InGaZnO4 (R3m) with Re on 11.1% of the Zn sites (1.4×10²¹ cm⁻³), crystal with Ga and Zn in separate layers, periodic array of neutral dopants, at the undoped r2SCAN lattice, site symmetry 1, no spin-orbit coupling
functional: HSE06 on r2SCAN geometries
remark: not checked against measurements; another form is close in energy, and other methods may prefer it; unreliable, as the coarse k-mesh may polarize the carriers falsely
spin splitting of the valence band edge (minority minus majority): 0.049 eV
spin splitting of the conduction band edge (minority minus majority): -0.197 eV